Calculated properties

| Formula | Space group | Case | Functional | Result | measured |
|---|---|---|---|---|---|
| NbWSe2Te2 | P3m1 | I substituting for Te (site 1 of 4), 1 in 12 | PBE+D3(BJ) | a-axis length 3.437 Å; c lattice constant 26.21 Å; average distance from the dopant site to its 3 nearest neighbors 2.769 Å; change in cell volume per atom -0.198 % | - |
| ordered Zr₀.₅Ti₀.₅Si₂ | No. 22 | - | DFT (PBEsol) | a-axis length 4.923 Å; lattice parameter b 8.420 Å; c lattice constant 8.727 Å | - |
| WVS₄ | No. 187 | sulfur-site bromine (Br(S)) (next to 3 V), 1 in 16 | PBE+D3(BJ) | a-axis length 3.153 Å; c lattice constant 11.99 Å; average distance from the dopant site to its 3 nearest neighbors 2.543 Å; change in cell volume per atom 1.442 % | - |
| ordered Ga₁.₅Al₀.₅O₃ | No. 8 | - | DFT (PBE) | a-axis length 12.31 Å; lattice parameter b 3.040 Å; c lattice constant 5.838 Å; lattice parameter β (conventional cell) 104.0 ° | - |
| ordered Ga₀.₅Al₀.₅P | No. 122 | - | DFT (PBEsol) | a-axis length 5.459 Å; c lattice constant 10.90 Å | - |
| AgAlTe₂ | No. 166 | - | DFT (PBE) | a-axis length 4.092 Å; c lattice constant 20.73 Å | - |
| AgAlSSe | No. 9 | aluminum-site silicon (SiAl), 25% Si | DFT (PBE) | a-axis length 8.297 Å; lattice parameter b 8.404 Å; c lattice constant 6.749 Å; average distance from the dopant site to its 4 nearest neighbors 2.378 Å; change in cell volume per atom 1.064 % | - |
| Li₃FeF₆ | No. 162 | - | DFT-LDA | a-axis length 4.747 Å; c lattice constant 4.756 Å | - |
| CuIn₂Te₄ | No. 82 | indium-site zinc (ZnIn) (site 1 of 2), 1 in 10 | DFT (PBEsol) | a-axis length 5.979 Å; c lattice constant 11.84 Å; average distance from the dopant site to its 4 nearest neighbors 2.623 Å; change in cell volume per atom -1.586 % | - |
| TaNbCN | P3m1 | - | DFT (PBEsol) | a-axis length 2.979 Å; c lattice constant 5.701 Å | - |
| A15 Nb₃Ge | - | - | DFT (PBE) | a-axis length 5.158 Å | a = 5.177 Å (Cr3Si type, Nb-rich limit of homogeneity range) |
| CdMnSeTe | No. 8 | selenium-site antimony (SbSe), 1 in 8 | DFT (PBEsol) | a-axis length 7.494 Å; lattice parameter b 4.369 Å; c lattice constant 7.473 Å; average distance from the dopant site to its 4 nearest neighbors 2.700 Å; change in cell volume per atom 0.884 % | - |